DFT results

Compound & Symmetry & System & Method & Remark & Result & experiment \\
\hline
Zr$_{2}$GeSiO$_{8}$ & P3 & - & PBEsol & - & computed minimum direct band gap 4.720 eV & - \\
RhCo$_{5}$Al$_{6}$ & P4/mmm & - & r2SCAN & - & volume per atom 11.6 A^3/atom & - \\
VMnFe4 & P-6m2 & - & PBE & doubtful & ρ 7.675 g/cm3; average nearest-neighbor distance 2.414 Å; lattice parameter a 4.668 Å; c lattice constant 7.551 Å; average distance from the V site to its 16 nearest neighbors 2.756 Å & - \\
Au4In & P-6m2 & - & PBE+D3(BJ) & - & DOS within ~0.2 eV of E$_{F}$ 0.285 states/eV per atom & - \\
Ge$_{3}$C$_{5}$ & P$\bar{4}$3m & - & GFN1-xTB (tight binding) & without LO-TO splitting & highest Γ-point phonon frequency 825 1/cm & - \\
In$_{3}$AlN$_{3}$Sb & Pmm2 & - & BLYP & - & DOS within ~0.2 eV of E$_{F}$ 0.147 states/eV per atom & - \\
TiVO4 & P-421m & - & LDA+U & - & largest single-site spin moment (m$_{max}$) 1.000 μB & - \\
Y2InN3 & P-3m1 & on the lattice of Sc2InN3 & PBEsol & - & bulk modulus K 334 GPa & - \\
Li2TaNbO6 & R3 & -0.75% biaxial strain in the (0001) plane & PBE & doubtful & effective mass of electrons 2.47 m_e & - \\
BaPbF6 & R-3m & - & PBEsol & - & single-crystal elastic constant C33 112.7 GPa; single-crystal elastic constant C44 15.52 GPa; Hill-averaged Poisson ratio 0.330; isotropic aggregate V$_{P}$ 3.608 km/s; S-wave velocity of the polycrystalline material 1.817 km/s; Debye temperature from elastic constants 241.6 K & - \\
CrMnO$_{4}$ & Cmmm & - & PBEsol & - & lattice parameter a 6.206 Å; lattice constant b 6.212 Å; c lattice constant 2.852 Å; ρ 5.163 g/cm3; average nearest-neighbor distance 1.876 Å & - \\
VPtTe4 & P2/m & -2% biaxial strain in the (001) plane & PBE+D3(BJ) & - & longest Te–neighbour distance in the first coordination sphere 2.743 Å; ε$_{⊥}$ (normal to the (001) plane) 2.209 % & - \\
ScGe$_{2}$SbTe$_{5}$ & P3m1 & +0.5% (10$\bar{1}$0) biaxial strain & rev-vdW-DF2 & doubtful: the k-points may have missed a band edge, or a crossing of bands & effective mass of electrons 0.64 m_e & - \\
ZnSnO$_{3}$ & R3m & -1.2% (0001) biaxial strain & r2SCAN+rVV10 & - & E$_{strained}$ − E$_{unstrained}$ 2.237 meV per atom; avg. in-plane stress (+ = tension) -2.328 GPa & - \\
SnPtS$_{4}$ & P$\bar{3}$m1 & +1.5% (0001) biaxial strain & rVV10 & - & computed minimum direct band gap 1.135 eV & - \\
ordered HgS$_{0.8}$Te$_{0.2}$ & I$\bar{4}$m2 & - & Stillinger-Weber (force field) & - & single-crystal elastic constant C44 25.75 GPa; Hill-averaged Poisson ratio 0.352; isotropic aggregate V$_{P}$ 3.352 km/s; S-wave velocity of the polycrystalline material 1.601 km/s; Debye temperature from elastic constants 179.6 K & - \\
Na$_{2}$Ca$_{2}$AsSb & P4mm & - & GW (G₀W₀@PBEsol) & - & computed band gap E$_{g}$ 1.63 eV & - \\
Au$_{6}$BSi$_{2}$ & P$\bar{6}$2m & - & r2SCAN & doubtful: it includes the strain energy of another functional's geometry & formation energy 0.31 eV per atom & - \\
ordered AlP$_{0.5}$As$_{0.5}$ & R3m & - & PBEsol & - & volume per atom 21.6 A^3/atom & - \\
Cd$_{2}$Sn$_{2}$S$_{2}$TeSe & Pmm2 & - & LAK & - & DOS within ~0.4 eV of E$_{F}$ 0.149 states/eV per atom & - \\
B2 ScCu & - & - & r2SCAN & - & DOS within ~0.2 eV of E$_{F}$ 0.633 states/eV per atom; arithmetic mean of the Voigt and Reuss shear moduli 43.68 GPa; isotropic Young's modulus in the Voigt–Reuss–Hill (VRH) scheme 113.8 GPa; single-crystal elastic constant C11 142.2 GPa; single-crystal elastic constant C12 73.22 GPa; single-crystal elastic constant C44 51.15 GPa & - \\
TiTaWCo$_{9}$ & P3m1 & -2.4% axial strain in the [0001] direction & EAM (force field) & - & volume per atom 12.3 A^3/atom & - \\
L12 Fe3Pt & Pm-3m & - & vdW-DF-cx & - & magnetic moment per atom 2.02 μB per atom & saturation moment per atom 2.24 μB (Cu3Au type, 0 K, ordered state) \\
Ag$_{3}$BrI$_{2}$ & P$\bar{3}$m1 & - & PBE+D3(BJ) & - & computed band gap E$_{g}$ 0.78 eV & - \\
wurtzite InAs & - & - & PBEsol & - & lowest q = 0 optical phonon frequency ν$_{opt}$ (minus sign if imaginary) 36.55 1/cm & - \\
Ag$_{3}$Au$_{3}$Sn$_{2}$ & Pm & - & PET-OMat-S (machine-learned potential) & - & arithmetic mean of the Voigt and Reuss shear moduli 12.23 GPa; isotropic Young's modulus in the Voigt–Reuss–Hill (VRH) scheme 34.78 GPa & - \\
ordered ZrS$_{1.5}$Te$_{0.5}$ & Pmn2$_{1}$ & - & rev-vdW-DF2 & - & ρ 4.575 g/cm3; average nearest-neighbor distance 2.583 Å; lattice parameter a 3.600 Å; lattice constant b 13.04 Å; c lattice constant 6.281 Å; average distance from the Zr site to its 6 nearest neighbors 2.673 Å & - \\
AlAs & - & - & HSE06@PBE & - & computed band gap E$_{g}$ 2.09 eV & band gap 2.16 eV (cubic, indirect) \\
ordered Si$_{0.5}$Ge$_{0.5}$ & R3m & -0.5% (0001) biaxial strain & PET-MAD-S 1.6 (machine-learned potential) & - & lowest q = 0 optical phonon frequency ν$_{opt}$ (minus sign if imaginary) 98.07 1/cm & - \\
Al$_{2}$TaNbO$_{8}$ & Cm & +1.2% (001) biaxial strain & PBE & doubtful & harmonic average of the effective mass of holes over crystal directions 3.024 m_e & - \\
NaLaZr2O6 & I-42m & - & SevenNet-0 (machine-learned potential) & - & volume per atom 14.0 A^3/atom & - \\
BaSrHfTiO$_{6}$ & F$\bar{4}$3m & - & r2SCAN & - & effective mass of electrons 0.69 m_e & - \\